Computed values

At the r²SCAN level, the (100) surface of ZnAl2S4 (space group I-4) shows an ionization potential of 6.58 eV.
According to r²SCAN, the (102) facet of tetragonal Sr2ScCrAsO3 (space group P4/nmm, No. 129) has a surface energy per unit area of 0.91 J m⁻².
At the HSE level, monoclinic Y8MnFe4Sc2GaO24 (space group Cc, No. 9) shows a HSE06 mean altermagnetic band splitting of 0.140 eV.
According to r²SCAN, rhombohedral Ti5Mn3Co2 (space group R-3m, No. 166) has a density of 6.74 g/cc, an energy above the convex hull of competing phases of 23 meV atom⁻¹, a cohesive energy of the solid of 4.49 eV per atom and a total density of states (TDOS) at E_F of 0.29 per eV per atom.
At the r²SCAN level, hexagonal Ta5CuC4 (space group P6_3/mmc, No. 194) shows a bulk modulus of 264 GPa.
At the r2SCAN+rVV10 level, hexagonal VAs (space group P6_3/mmc, No. 194) shows a maximum atomic magnetic moment μ_max of 1.53 Bohr magnetons, a μ_0M of 0.00 T, a magnitude of the spin polarization at the Fermi level of 0.00 % and a min(E_non-FM) − E_FM of -94.4 meV per magnetic atom.
At the r2SCAN+U level, cubic Cu3WO6 (space group Pa-3, No. 205) shows a magnetic moment of 0.00 μB per atom.
According to r2SCAN+rVV10, tetragonal YBiHfO5 (space group P4mm, No. 99) has an enthalpy of formation of -2.95 eV per atom.